Simulation summary

[r²SCAN with HSE06 band edges] LaTi in contact with amorphous Al2O3 (remark: a learned potential made the glass; doubtful): p-type Schottky barrier height = 5.03 eV